DFT results

compound & space group & system & theory & result \\
\hline
SrHg2In2 & I4/mmm & on the lattice of SrHg2Al2 & GGA-PBEsol & lowest optical-branch frequency at the BZ center (negative for an imaginary mode) 42.44 1/cm \\
Cd₄SSeTe₂ & P-42m & +6.75% shear deformation between [001] and [100] & PET-OMAD-S+D3(BJ) (machine-learned potential) & lowest optical-branch frequency at the BZ center (negative for an imaginary mode) 30.21 1/cm \\
V₄FeMo₃ & Fmmm & - & HSE & lowest optical-branch frequency at the BZ center (negative for an imaginary mode) 84.49 1/cm \\
Ba₂AuAs & R-3m & - & GGA-PBEsol & lowest optical-branch frequency at the BZ center (negative for an imaginary mode) 57.40 1/cm \\
Al5As3Sb2 & R3m & - & MACE-MPA-0 (machine-learned potential) & lowest optical-branch frequency at the BZ center (negative for an imaginary mode) 40.28 1/cm \\
Al₄AsSb₃ & Amm2 & - & GGA-PBEsol & lowest optical-branch frequency at the BZ center (negative for an imaginary mode) 46.80 1/cm; average lattice thermal conductivity at 300 K 29.51 W/m·K; lattice thermal conductivity (κ_xx + κ_yy + κ_zz)/3 at 300 K with one isotope per element 30.01 W/m·K \\
Cd₂Zn₄S₃Se₃ & P3m1 & +0.5% equibiaxial strain in (10-10) & GGA-PBEsol & lowest optical-branch frequency at the BZ center (negative for an imaginary mode) 27.42 1/cm \\
Mg₃HgO₄ & Pmmm & - & GGA-PBEsol & lowest optical-branch frequency at the BZ center (negative for an imaginary mode) -78.87 1/cm \\